{"compound": "(111)-oriented bixbyite In2O3 with a bare surface", "system": "surface In atom (bonded to 5 O, and to S of the adsorbate; 0.8 Å below the adsorbate-free surface's top heavy atom; one of 2 alike) beside reacted EtSH (split into C2H5S (on In) and H (on O)), areal coverage of 0.56 per square nanometer", "method": "r2SCAN on r2SCAN+rVV10 geometries", "remark": "other products may be lower", "ground-state partial charge on In from Bader analysis [e]": 1.85, "net Bader charge of the core-ionized indium atom, core-hole charge included [e]": 2.24, "full span of initial-state In 3d5/2 XPS shifts within the set of like atoms (highest − lowest) [eV]": 0.06}